Calculated properties

[r²SCAN] HfTiNbAu (P4mm, #99): width of hyperbolic range = 0.00 eV, mean interband ε2 from 800 to 2500 nm = 39
[r²SCAN] KScO2 (P63/mmc): r2SCAN gap without the coupling = 4.30 eV
[r²SCAN] Mg2RhSi2 (C2/m): reflectance (450 nm) = 47 %, reflectance (550 nm) = 44 %, reflectance (633 nm) = 50 %, reflectance (650 nm) = 51 %
[r²SCAN] CsZrF5 (P4/mmm): quadrupole coupling size (Zr) = 68.5 MHz, highest NQR line (Zr) = 20.5 MHz
[r²SCAN] Ca2AlRhO6 (P21/c): states at the Fermi level per eV per atom of its element (Ca 3d) = 0.039, states at the Fermi level per eV per atom of its element (Al 3p) = 0.029, states at the Fermi level per eV per atom of its element (Rh 4d) = 1.61, states at the Fermi level per eV per atom of its element (O 2p) = 0.25
[r²SCAN] Pd7SnAs2 (I4/mmm, #139): formation energy = -0.43 eV/atom
[r²SCAN] LuCo2Ge2 (I4/mmm): nearest neighbours (Co–Ge) = 2.31 Å, nearest neighbours (Lu–Ge) = 3.02 Å
[r²SCAN] Ti4Nb4Pt (Fmmm, #69): magnetic moment = 0.00 μB/atom
[r²SCAN+rVV10 shifted to the HSE06 gap] LiTl2NpSe4 (P2/m, #10): refractive index at 589 nm (at 30° from c) = 2.77, refractive index at 589 nm (along b) = 2.89, refractive index at 589 nm (at 46° from a) = 3.11
[HSE] Ca2NpO5 (Cmcm, #63): calculated least direct gap = 3.99 eV
[r²SCAN] La2YNi (Cmcm): electrons per atom (filled shells, La 5d) = 2.5, band centre from the Fermi level (filled shells, La 5d) = -1.44 eV, electrons per atom (filled shells, La 4f) = 0.2, band centre from the Fermi level (filled shells, La 4f) = -1.22 eV, electrons per atom (filled shells, Y 4d) = 1.8, band centre from the Fermi level (filled shells, Y 4d) = -1.06 eV
[r²SCAN] YCu3Ga2 (Cmmm, #65): colour CIELAB (L*) = 77, colour CIELAB (a*) = -2, colour CIELAB (b*) = 7, colour CIELAB (C*) = 7
[r²SCAN] Mg6In2Sn (P42/mnm, #136): states at the Fermi level = 0.43 per eV per atom
[r²SCAN] Cu9Ga2Ge (P4/mmm): field gradient Vzz (Ga) = -0.04 ×10²¹ V/m², field gradient Vzz (Ge) = 0.82 ×10²¹ V/m², field gradient's asymmetry (Ge) = 0.00, quadrupole coupling size (Ge) = 3.87 MHz, highest NQR line (Ge) = 0.646 MHz
[r²SCAN+rVV10] La6CuAs2 (P-62m, #189): resistivity times mean free path along worst axis = 30.1 ×10⁻¹⁶ Ω m², spin polarisation of current = -4 %
[r²SCAN] SrEuCl2F2 (P4mm): other spins edge below the valence band top = 4.96 eV, other spins edge above the conduction band bottom = 0.19 eV
[r²SCAN+U] MnZrV2O6 (P1, #1): hole mass (at 22° from the normal to the ac plane) = 3.7 m_e, hole mass (at 10° from [10−1]) = 7.4 m_e, hole mass (at 18° from [1−11]) = 11 m_e
[r²SCAN] Ca2PdPt3Sb4 (P-4m2): field gradient Vzz (Ca) = 0.50 ×10²¹ V/m², field gradient's asymmetry (Ca) = 0.46, quadrupole coupling size (Ca) = 0.497 MHz, highest NQR line (Ca) = 0.104 MHz
[r²SCAN+rVV10] C13H13NO3 (P21, #4): distance to the next valence band = 0.00 eV
[r²SCAN] LaSc3Ag4 (P4/mmm, #123): field gradient Vzz (La) = -1.76 ×10²¹ V/m², field gradient's asymmetry (La) = 0.00, quadrupole coupling size (La) = 8.76 MHz, highest NQR line (La) = 1.88 MHz, field gradient Vzz (Ag) = 4.19 ×10²¹ V/m², field gradient's asymmetry (Ag) = 0.30
[r²SCAN] Fe2As (P4/nmm): unscreened plasma energy of free electrons = 3.97 eV, least unscreened plasma energy over polarisations = 2.56 eV, plasmonic quality −ε1/ε2 at 633 nm = 0.09, sunlight absorbed by an opaque piece = 43 %, daylight through a 10 nm film = 30 %, mean interband ε2 from 800 to 2500 nm = 33
[r²SCAN+rVV10] Rb3LiPu2S6 (C2/m, #12): calculated band gap = 0.59 eV
[r²SCAN] BiSc4TeSe2 (P2/m, #10): mean Bader basin volume (Bi) = 38.3 Å³, mean Bader basin volume (Sc) = 12.2 Å³, mean Bader basin volume (Te) = 37.4 Å³, mean Bader basin volume (Se) = 30.4 Å³
[r²SCAN] YAu4Zn2 (I4/mmm, #139): reflectance (450 nm) = 53 %, reflectance (550 nm) = 59 %, reflectance (633 nm) = 63 %, reflectance (650 nm) = 63 %
[r²SCAN+rVV10] La3FeBr3 (P21/m): calculated band gap = 0.19 eV
[r²SCAN+U] Fe3Al5O12 (C2/m): electrons per atom (filled shells, Fe 3d) = 5.7, band centre from the valence band top (filled shells, Fe 3d) = -5.55 eV, electrons per atom (filled shells, Al 3p) = 0.6, band centre from the valence band top (filled shells, Al 3p) = -4.30 eV, electrons per atom (filled shells, O 2p) = 5.2, band centre from the valence band top (filled shells, O 2p) = -3.13 eV
[r²SCAN] Mg2Pd3P2 (C2/m, #12): mean Bader basin volume (Mg) = 6.0 Å³, mean Bader basin volume (Pd) = 19.5 Å³, mean Bader basin volume (P) = 20.1 Å³
[r²SCAN] SrIrGa2 (Pmmn, #59): width of hyperbolic range = 0.00 eV, mean interband ε2 from 800 to 2500 nm = 33
[r²SCAN] ScMg2HfPd4 (R-3m, #166): unscreened plasma energy of free electrons = 6.01 eV, lowest plasmon = 12.21 eV, plasmonic quality −ε1/ε2 at 633 nm = 0.55, sunlight absorbed by an opaque piece = 33 %, daylight through a 10 nm film = 51 %, width of hyperbolic range = 0.00 eV
[r²SCAN] CaAu3Al3 (P21/m): interband ε2 (3 eV) = 10, interband ε2 (5 eV) = 5.0
[r²SCAN] BaAu4Zn6 (P-6m2, #187): interband ε2 (3 eV) = 5.6, interband ε2 (5 eV) = 5.3
[r²SCAN+rVV10] OsBrCl3 (P21/c, #14): electrons per atom (filled shells, Os 5d) = 6.2, band centre from the valence band top (filled shells, Os 5d) = -3.00 eV, electrons per atom (filled shells, Br 4p) = 5.2, band centre from the valence band top (filled shells, Br 4p) = -2.17 eV, electrons per atom (filled shells, Cl 3p) = 5.2, band centre from the valence band top (filled shells, Cl 3p) = -3.61 eV